Zr2MoB6 in P6/mmm, neutral B vacancy, 27-atom cell
functional: DFT-PBEsol
density of states within about 0.4 eV of the Fermi energy: 0.290 states/eV per atom

Ge7 Si3 Sn6 in Pm, neutral Ge-on-Sn antisite defect (site 3 of 6), 32-atom cell, μ_i = μ_i(pure element)
functional: DFT (LDA)
remark: doubtful: it includes the strain energy of another functional's geometry
ΔE_f: -0.1 eV

CaLaSi2 in Cmcm
functional: DFT-HSE06
remark: doubtful: it includes the strain energy of another functional's geometry
formation energy: -0.7 eV/atom

(10-10)-oriented Al1 Au5 surface in P-62m, film thickness 4.3 Å
functional: DFT-HSE06
remark: doubtful
density of states within about 0.2 eV of the Fermi energy: 0.262 states/eV per atom

GdOs2 in P63/mmc, (10-10) surface, 4.6 Å film
functional: DFT-PBEsol
density of states within about 0.2 eV of the Fermi energy: 1.399 states/eV per atom
spin polarization near the Fermi level: 1.34 %
maximum site-projected spin moment: 7.003 μB

Au1 Cu2 Sn3 in P-3m1, neutral O interstitial, 36-atom cell, μ_i = μ_i(pure element)
functional: DFT-r2SCAN
ΔE_f: -0.7 eV

Pt3 Si2 Sr1 in P6/mmm
functional: v2-sregTM
density of states within about 0.4 eV of the Fermi energy: 0.482 states/eV per atom

Ni4 P4 Ta5 in P-1, neutral vacancy on the Ta sublattice (11-fold site), 26-atom cell, μ_i = μ_i(pure element)
functional: DFT-PBEsol
ΔE_f: 2.4 eV

Mg1 Ru8 Ti11 Zr4 in I4mm
functional: DFT-r2SCAN
density of states within about 0.4 eV of the Fermi energy: 0.698 states/eV per atom

Sb5 Se8 in F-43m
functional: DFT-PBEsol
density of states within about 0.4 eV of the Fermi energy: 0.254 states/eV per atom
Voigt–Reuss–Hill shear modulus: 3.99 GPa
Hill-averaged Young's modulus: 11.48 GPa
stiffness matrix element C11: 37.77 GPa
stiffness matrix element C12: 27.66 GPa
stiffness matrix element C44: 3.40 GPa

Ni3Al2 in Fdd2, (100) surface, 8.4 Å film
functional: SOGGA
work function: 4.8 eV

Cr2 Te4 Zn1 in Fd-3m, neutral vacancy on the Cr sublattice, 28-atom cell, μ_i = μ_i(pure element)
functional: DFT-HSE06
remark: doubtful: it includes the strain energy of another functional's geometry
ΔE_f: 3.4 eV

Pd8 S1 Se7 in P1
functional: DFT-PBEsol
calculated band gap E_g: 0.0 eV

LaVO4 in I41/a, (001) surface, 14.8 Å film
functional: DFT-r2SCAN
surface energy: 0.7 J m-2

langasite Ba3Fe3Si2TaO14, neutral interstitial Si, cell size N_atoms = 46
functional: r2SCAN+rVV10
remark: not the ground state
calculated widest band gap in the vicinity of the Fermi level: 0.647 eV
calculated electronic gap between occupied and empty levels: 0.000 eV

La2Ni3MnGe4 in P-4m2, Al substituting for Ge (site 1 of 3), 1 in 16
functional: DFT-PBEsol
energy of substitution: 0.2 eV

S4 Sb1 V1 in P2/m, 2D sheet, number of layers: 3
functional: rev-vdW-DF2
work function: 5.9 eV

Ni2CuSb in Fm-3m, (110) surface, 8.3 Å film
functional: BLYP
density of states within about 0.2 eV of the Fermi energy: 0.807 states/eV per atom

monoclinic NiCo2Se4 in C2/m, (001) surface, 15.8 Å film
functional: DFT-r2SCAN
density of states within about 0.2 eV of the Fermi energy: 0.792 states/eV per atom

As1 Br2 I1 Zn3 in Pm, neutral I-on-Br antisite defect (2-fold site), cell size N_atoms = 28
functional: r2SCAN+D4
calculated widest band gap in the vicinity of the Fermi level: 1.916 eV
calculated electronic gap between occupied and empty levels: 1.916 eV

Mg3IrGa3Ge2 in P-62m, (10-10) surface, 11.8 Å film
functional: DFT-r2SCAN
remark: doubtful
density of states within about 0.2 eV of the Fermi energy: 0.325 states/eV per atom

Ge1 S4 Sc5, (110)-oriented film, slab thickness ca. 12 Å, Miller indices {210} in the underlying cubic lattice, In substitution at the outermost Sc positions
functional: HSEsol+SOC
calculated band gap E_g: 0.0 eV

Al1 Ga2 N3 in P-4m2, neutral vacancy on the Ga sublattice (site 2 of 3), cell size N_atoms = 48
functional: DFT-r2SCAN
total magnetic moment per cell: 1 μB
maximum site-projected spin moment: 0.220 μB

Ga2 Se1 Te1 in P3m1
functional: MS2
remark: doubtful: it includes the strain energy of another functional's geometry
formation energy: -0.4 eV/atom

hexagonal InGaO3 in P63/mmc, Al substituting for Ga, 12.5% Al
functional: B3LYP
calculated widest band gap in the vicinity of the Fermi level: 3.481 eV
calculated electronic gap between occupied and empty levels: 3.481 eV
expt.: undoped InGaO3 (β-Ga2O3 type, C2/m): band gap = 3.3 eV (approximate)

Au1 Pd4 in Immm, neutral vacancy on the Pd sublattice (next to 1 Au and 11 Pd), 35-atom cell, Pd-rich growth conditions
functional: DFT-HSE06
remark: doubtful: it includes the strain energy of another functional's geometry
ΔE_f: 1.2 eV

D022 Pd3In, Sb-on-Pd substitution (site 2 of 2), 4.17% Sb doping
functional: DFT-r2SCAN
length of lattice vector a: 4.057 angstrom
length of lattice vector c: 7.900 angstrom
average nearest-neighbor distance at the 12-coordinate dopant site: 2.875 angstrom
relative change in mean atomic volume: 1.660 %

(110)-oriented Hf2 Ir1 Mn1 surface in P4/mmm, film thickness 9.0 Å
functional: DFT-PBEsol
remark: doubtful
density of states within about 0.2 eV of the Fermi energy: 0.678 states/eV per atom

(11-20)-oriented Br1 Cu1 I1 Na1 surface in P3m1, film thickness 6.5 Å
functional: HISS
valence band maximum below the vacuum level: 6.8 eV

Bi2STeI2, sheet
functional: SCAN
calculated widest band gap in the vicinity of the Fermi level: 1.584 eV
calculated electronic gap between occupied and empty levels: 1.584 eV

SrMoF6 in I4/m, (110) surface, 8.7 Å film
functional: DFT-r2SCAN
remark: doubtful: it includes the strain energy of another functional's geometry
surface energy: 0.2 J m-2

Al4 Co5 Ti1 in P4/mmm
functional: DFT-r2SCAN
remark: doubtful: the cells may be in different spin or electronic states, so their differences needn't come from the stated change
density of states within about 0.4 eV of the Fermi energy: 0.609 states/eV per atom
maximum site-projected spin moment: 0.000 μB